r2SCAN meta-GGA run on CaSc2O4 (space group Fd-3m), at 600 K finished: median phonon MFP for thermal transport = 27 nm, median heat-carrier speed = 4.1 km s⁻¹, median relaxation time of heat-carrying phonons = 4.7 ps
r2SCAN meta-GGA run on orthorhombic Mn2CaPN (space group Cmcm), evaluated at temperature T = 300 K finished: median phonon MFP for thermal transport = 40 nm, median heat-carrier speed = 3.5 km s⁻¹, median relaxation time of heat-carrying phonons = 11 ps
r²SCAN+rVV10 run on monoclinic Sc2CaSe4 (space group P2/m), evaluated at temperature T = 600 K finished: median phonon MFP for thermal transport = 10 nm, median heat-carrier speed = 2.2 km s⁻¹, median relaxation time of heat-carrying phonons = 4.9 ps
r²SCAN+U run on Ca3CoScO6 (space group R-3c), at 600 K finished: median phonon MFP for thermal transport = 8.4 nm, median heat-carrier speed = 4.2 km s⁻¹, median relaxation time of heat-carrying phonons = 2.0 ps
r²SCAN+rVV10 run on orthorhombic GaSrAs (space group Pnma), evaluated at temperature T = 300 K finished: median phonon MFP for thermal transport = 19 nm, median heat-carrier speed = 2.1 km s⁻¹, median relaxation time of heat-carrying phonons = 8.4 ps
r²SCAN+rVV10 run on CaY2Te2Se2 (space group P2/m), at 300 K finished: median phonon MFP for thermal transport = 27 nm, median heat-carrier speed = 1.8 km s⁻¹, median relaxation time of heat-carrying phonons = 16 ps
r2SCAN meta-GGA run on orthorhombic Cu2Ti (space group Cmcm), evaluated at temperature T = 600 K finished: median phonon MFP for thermal transport = 4.9 nm, median heat-carrier speed = 2.4 km s⁻¹, median relaxation time of heat-carrying phonons = 2.0 ps
r²SCAN+U run on TiTa3O6 (space group R-3), at 600 K finished: median phonon MFP for thermal transport = 52 nm, median heat-carrier speed = 3.1 km s⁻¹, median relaxation time of heat-carrying phonons = 15 ps
r²SCAN+U run on rhombohedral MoV2CrO6 (space group R3), evaluated at temperature T = 300 K finished: median phonon MFP for thermal transport = 68 nm, median heat-carrier speed = 3.9 km s⁻¹, median relaxation time of heat-carrying phonons = 16 ps
r2SCAN meta-GGA run on orthorhombic NbSr5N5 (space group Pbcm), evaluated at temperature T = 300 K finished: median phonon MFP for thermal transport = 29 nm, median heat-carrier speed = 2.6 km s⁻¹, median relaxation time of heat-carrying phonons = 11 ps
r2SCAN meta-GGA run on cubic GaLiSi (space group F-43m), evaluated at temperature T = 300 K finished: median phonon MFP for thermal transport = 79 nm, median heat-carrier speed = 3.3 km s⁻¹, median relaxation time of heat-carrying phonons = 16 ps
r2SCAN meta-GGA run on α-B, evaluated at temperature T = 600 K finished: median phonon MFP for thermal transport = 58 nm, median heat-carrier speed = 8.4 km s⁻¹, median relaxation time of heat-carrying phonons = 6.4 ps
r2SCAN meta-GGA run on α-Zn2BaAs2, evaluated at temperature T = 300 K finished: median phonon MFP for thermal transport = 25 nm, median heat-carrier speed = 2.0 km s⁻¹, median relaxation time of heat-carrying phonons = 12 ps
r2SCAN meta-GGA run on orthorhombic TbAsSe (space group Pnma), evaluated at temperature T = 600 K finished: median phonon MFP for thermal transport = 9.0 nm, median heat-carrier speed = 2.1 km s⁻¹, median relaxation time of heat-carrying phonons = 4.5 ps
r2SCAN meta-GGA run on triclinic Al2Fe3Si3 (space group P-1), evaluated at temperature T = 300 K finished: median phonon MFP for thermal transport = 50 nm, median heat-carrier speed = 4.6 km s⁻¹, median relaxation time of heat-carrying phonons = 10 ps
r²SCAN+rVV10 run on AgMnInTe3 (space group Cm), at 300 K finished: median phonon MFP for thermal transport = 61 nm, median heat-carrier speed = 1.5 km s⁻¹, median relaxation time of heat-carrying phonons = 32 ps